Simulation summary

1. AlN, hafnium substituting for aluminum, total magnetization (μB): 1 for q = 0, 2 for q = -1: HSE06 (remark: the spin is unsure; such energies were too low in their lab check) E_opt (vertical), electron photoionization to the conduction band from charge -1 1.08 eV, photon energy of vertical emission on hole capture at charge -1, if radiative 4.51 eV